PBEsol at r2SCAN's lattice run on beta-trisilicon tetranitride in No. 176, complex of a Hf substitutional on Si and a Si antisite on the N site, q = +3, point group Cs (remark: further local modes may be missing) finished: bond length Si-N (the shortest at the defect) = 1.667 Å
r2SCAN+rVV10 run on amorphous HfO2 with 6.7 F atoms/nm², Si atom (bonded to N and 3 C) of intact adsorbed SiMe3(NMe2), surface coverage 0.84 nm⁻² (remark: one small patch, and a learned potential made the glass; the surface is metastable, as it has a lower form) finished: bond length Si-N = 1.82 Å, shortest bond length Si-C = 1.86 Å, longest bond length Si-C = 1.87 Å, height above the adsorbate-free surface's top heavy atom = 0.1 Å